Computed values

ωB97M-V//ωB97X-D3(BJ) gives the gas-phase dissociation Rh(allyl)(CO)3 → Rh(CO)3 + allyl (remark: not checked against measurements) a bond dissociation energy (BDE) at 0 K of 2.30 eV.

r2SCAN-D4//ωB97X-D3(BJ) gives vapor-phase IrBr(CO) splitting into neutral IrBr and CO fragments (remark: not checked against measurements) a bond dissociation energy (BDE) at 0 K of 2.90 eV.

ωB97M-V//ωB97X-D3(BJ) gives the gas-phase dissociation AlH(NMe2)2 → AlH(NMe2) + NMe2 (remark: not checked against measurements) a bond dissociation energy (BDE) at 0 K of 3.99 eV.

CCSD(T)//ωB97X-D3(BJ) gives the gas-phase dissociation WO(OMe) → W(OMe) + O (remark: not checked against measurements; a ground state's spin is unsure) a bond dissociation energy (BDE) at 0 K of 7.68 eV.

r2SCAN-D4//ωB97X-D3(BJ) gives the gas-phase dissociation Nb(NtBu)(NEt2)3 → Nb(NtBu)(NEt2)2 + NEt2 (remark: not checked against measurements) a bond dissociation energy (BDE) at 0 K of 3.33 eV.

B2GP-PLYP-D3(BJ)//ωB97X-D3(BJ) gives I atom loss from gaseous SiH3I to form SiH3 (remark: not checked against measurements) a bond dissociation energy (BDE) at 0 K of 3.10 eV.

B2GP-PLYP-D3(BJ)//ωB97X-D3(BJ) predicts that S atom loss from gaseous PtS2 to form PtS (remark: not checked against measurements) has a bond dissociation energy (BDE) at 0 K of 3.29 eV.

r2SCAN-D4//ωB97X-D3(BJ) predicts that the gas-phase dissociation PHMe → PH + CH3 (remark: not checked against measurements) has a bond dissociation energy (BDE) at 0 K of 2.72 eV.

ωB97M-V//ωB97X-D3(BJ) gives the gas-phase dissociation MgCp(SH) → Mg(SH) + Cp (remark: not checked against measurements) a bond dissociation energy (BDE) at 0 K of 3.62 eV.

r2SCAN-D4//ωB97X-D3(BJ) predicts that the gas-phase dissociation SnMe(OH)3 → Sn(OH)3 + CH3 (remark: not checked against measurements) has a bond dissociation energy (BDE) at 0 K of 2.60 eV.

ωB97M-V//ωB97X-D3(BJ) predicts that the gas-phase dissociation MoCp2H2 → MoCp2H + H (remark: not checked against measurements) has a bond dissociation energy (BDE) at 0 K of 2.77 eV.

ωB97M-V//ωB97X-D3(BJ) gives the gas-phase dissociation 1-C4F8 → C2F5 + C2F3 (parent molecule: octafluoro-1-butene) (remark: not checked against measurements) a bond dissociation energy (BDE) at 0 K of 4.63 eV.

PBE0-D3(BJ)//ωB97X-D3(BJ) gives the gas-phase dissociation TaF5(py) → TaF4(py) + F (py: pyridine) (remark: not checked against measurements) a bond dissociation energy (BDE) at 0 K of 6.15 eV.

PBE0-D3(BJ)//ωB97X-D3(BJ) gives the gas-phase dissociation TiCl(OMe) → TiCl + OCH3 (remark: not checked against measurements) a bond dissociation energy (BDE) at 0 K of 4.63 eV.

CCSD(T)//ωB97X-D3(BJ) predicts that Cl atom loss from gaseous InCl2 to form InCl (remark: not checked against measurements) has a bond dissociation energy (BDE) at 0 K of 1.76 eV.

r2SCAN-D4//ωB97X-D3(BJ) gives the gas-phase dissociation GeH2(NH2)2 → GeH2(NH2) + NH2 (remark: not checked against measurements) a bond dissociation energy (BDE) at 0 K of 3.32 eV.

r2SCAN-D4//ωB97X-D3(BJ) predicts that the gas-phase dissociation WO2H(OiPr) → WO2H + OiPr (remark: not checked against measurements) has a bond dissociation energy (BDE) at 0 K of 5.05 eV.

CCSD(T)//ωB97X-D3(BJ) predicts that the gas-phase dissociation benzotriazole → C6H4N3 (SMILES c1ccc2c(c1)[N]N=N2) + H (remark: not checked against measurements) has a bond dissociation energy (BDE) at 0 K of 4.42 eV.

r2SCAN-D4//ωB97X-D3(BJ) predicts that the gas-phase dissociation nBuOH → nBu + OH (parent molecule: 1-butanol) (remark: not checked against measurements) has a bond dissociation energy (BDE) at 0 K of 3.68 eV.

PBE0-D3(BJ)//ωB97X-D3(BJ) predicts that the gas-phase dissociation CuCl(thf) → CuCl + THF (thf: tetrahydrofuran) (remark: not checked against measurements) has a bond dissociation energy (BDE) at 0 K of 1.40 eV.

B2GP-PLYP-D3(BJ)//ωB97X-D3(BJ) predicts that the gas-phase dissociation Mg(allyl) → Mg + allyl (remark: not checked against measurements) has a bond dissociation energy (BDE) at 0 K of 0.59 eV.

B2GP-PLYP-D3(BJ)//ωB97X-D3(BJ) gives the gas-phase dissociation SnH2(NMe2)2 → SnH(NMe2)2 + H (remark: not checked against measurements) a bond dissociation energy (BDE) at 0 K of 2.86 eV.

B2GP-PLYP-D3(BJ)//ωB97X-D3(BJ) gives Cl atom loss from gaseous CFCl2Br to form CFClBr (remark: not checked against measurements) a bond dissociation energy (BDE) at 0 K of 3.08 eV.

B2GP-PLYP-D3(BJ)//ωB97X-D3(BJ) gives the gas-phase dissociation Me-amd → CH3NC(CH3)N + CH3 (parent molecule: the neutral radical of the N,N'-dimethylacetamidinato ligand) (remark: not checked against measurements) a bond dissociation energy (BDE) at 0 K of 3.08 eV.

CCSD(T)//ωB97X-D3(BJ) gives the gas-phase dissociation InMe2(SiH3) → InMe2 + SiH3 (remark: not checked against measurements) a bond dissociation energy (BDE) at 0 K of 2.67 eV.

PBE0-D3(BJ)//ωB97X-D3(BJ) gives the gas-phase dissociation SiFBrI2 → SiFI2 + Br (remark: not checked against measurements) a bond dissociation energy (BDE) at 0 K of 3.72 eV.

PBE0-D3(BJ)//ωB97X-D3(BJ) predicts that the gas-phase dissociation Al(SiH3)Cl2 → Al(SiH3)Cl + Cl (remark: not checked against measurements) has a bond dissociation energy (BDE) at 0 K of 4.86 eV.

PBE0-D3(BJ)//ωB97X-D3(BJ) gives the gas-phase dissociation GaF3(thf) → GaF3 + THF (thf: tetrahydrofuran) (remark: not checked against measurements) a bond dissociation energy (BDE) at 0 K of 1.37 eV.

PBE0-D3(BJ)//ωB97X-D3(BJ) gives the gas-phase dissociation Ni(N2) → Ni + N2 (remark: not checked against measurements) a bond dissociation energy (BDE) at 0 K of 0.29 eV.

PBE0-D3(BJ)//ωB97X-D3(BJ) gives F atom loss from gaseous SF3 to form SF2 (remark: not checked against measurements) a bond dissociation energy (BDE) at 0 K of 2.60 eV.

r2SCAN-D4//ωB97X-D3(BJ) predicts that (AlH3)2(g) → 2 AlH3(g) (remark: not checked against measurements) has a bond dissociation energy (BDE) at 0 K of 1.58 eV.

ωB97M-V//ωB97X-D3(BJ) gives the gas-phase dissociation GeH3Et → GeH3 + C2H5 (remark: not checked against measurements) a bond dissociation energy (BDE) at 0 K of 3.14 eV.